DFT results

1. tetragonal YbPd2Pt (P4/mmm, no. 123), (001) biaxial strain, ε = -1.6%: r²SCAN (remark: doubtful) average electron speed at the Fermi level 0.717 10⁵ m/s
2. BaGe2 (P6/mmm): rVV10+SOC (remark: doubtful) average electron speed at the Fermi level 5.265 10⁵ m/s
3. trigonal Ag2AuSn (P3m1, no. 156), using the Ag2CuSn cell parameters: LDA (remark: doubtful) average electron speed at the Fermi level 10.31 10⁵ m/s
4. cubic MgPd2Ag (Fm-3m, no. 225): AM05 (remark: doubtful) average electron speed at the Fermi level 9.506 10⁵ m/s
5. CsCl-type YSb: HSE06 (remark: doubtful) average electron speed at the Fermi level 4.579 10⁵ m/s
6. hcp Hf (P63/mmc): revTPSS (remark: doubtful) average electron speed at the Fermi level 3.633 10⁵ m/s
7. tetragonal Hf2OsIn (P4/mmm, no. 123), using the Hf2FeIn cell parameters: r²SCAN (remark: doubtful) average electron speed at the Fermi level 3.119 10⁵ m/s
8. cubic SnSe (Pm-3m, no. 221): PBEsol (remark: doubtful) average electron speed at the Fermi level 7.711 10⁵ m/s
9. cubic YAgCuSn (F-43m, no. 216), using the YAgCuPb cell parameters: optPBE-vdW (remark: doubtful) average electron speed at the Fermi level 8.262 10⁵ m/s
10. Hf2InN (R-3m), -1% uniaxial strain along [11-20]: r²SCAN (remark: doubtful) average electron speed at the Fermi level 4.925 10⁵ m/s
11. tetragonal VMnAl2 (P4/mmm, no. 123): OFR2 (remark: doubtful) average electron speed at the Fermi level 2.883 10⁵ m/s
12. V2PdLi (P4/mmm): r2SCAN+SOC (remark: doubtful) average electron speed at the Fermi level 3.334 10⁵ m/s
13. rhombohedral Bi2PS (R-3m, no. 166), using the Bi2AsS cell parameters: LDA average electron speed at the Fermi level 8.009 10⁵ m/s
14. hexagonal InBi (P-6m2, no. 187), ε_[0001] = +2%, uniaxial: PBEsol average electron speed at the Fermi level 9.678 10⁵ m/s, strain energy 2.252 meV atom⁻¹, uniaxial stress σ (positive in tension) 1.313 GPa
15. YbPt (Pm-3m), +1.2% biaxial strain in the (111) plane: WC average electron speed at the Fermi level 0.348 10⁵ m/s
16. tetragonal Ni2CuGa (P4/mmm, no. 123): PBEsol (remark: doubtful) average electron speed at the Fermi level 3.762 10⁵ m/s